Calculated properties

calcium chloride (Fm-3m, no. 225), (1 1 0) surface, 7.0 Å thick film
functional: PBEsol
specific surface energy: 0.32 J/m2

AgSe (F-43m), Cd substituting for Ag, 1 in 16
functional: PBE
density of states within about 0.4 eV of the Fermi energy: 0.829 states/eV per atom

Ga1 K3 P2 (C2/c, no. 15), (1 1 0) surface, 7.3 Å thick film
functional: optB88-vdW
conduction band minimum below the vacuum level: 2.59 eV

Ba3ZrHf2O9 (P4/mmm), neutral Ba vacancy (site 1 of 2), 30-atom cell
functional: PBE
remark: doubtful: the moment doesn't fit the electron count, so bands are partly filled on this k-mesh
total magnetic moment per cell: 1.842 μ_B
highest spin magnetic moment among all atomic sites: 0.083 μ_B

RuB2-type osmium diboride, (1 0 0) surface, 8.6 Å thick film
functional: PBEsol
density of states within about 0.2 eV of the Fermi energy: 0.231 states/eV per atom

Zr2Sn2SeS7, sheet
functional: LDA
remark: doubtful: it includes the strain energy of another functional's geometry
enthalpy of formation: -0.96 eV atom⁻¹

ordered Cd0.5Zn0.5O (Pmc2_1, no. 26), (0 1 0) surface, 12.0 Å thick film
functional: MACE-MPA-0+D3(BJ) (machine-learned potential)
specific surface energy: 1.00 J/m2

Al2SSe (P-6m2)
functional: PBE+D3(BJ)
bulk modulus B_0: 33 GPa

Cu2CoSnS4 (I-42m), Sb substituting for Co, 1 in 4
functional: WC
remark: doubtful: it includes the strain energy of another functional's geometry
ΔE_sub: 1.33 eV

ordered Cd0.6Hg0.4S (R3m, no. 160), neutral vacant Cd site (site 3 of 3), 30-atom host supercell, chemical potentials taken from the elemental phases
functional: PBEsol
E_f: 3.67 eV

Ba1 O6 Sn1 Sr1 Ti1 (F-43m, no. 216)
functional: rigid-ion Morse (force field)
bulk modulus B_0: 160 GPa

ordered Mg0.25Zn0.75O (Pm-3m, no. 221), neutral vacant O site (next to 2 Mg and 4 Zn), 32-atom host supercell, chemical potentials taken from the elemental phases
functional: MACE-MPA-0 (machine-learned potential)
E_f: 5.28 eV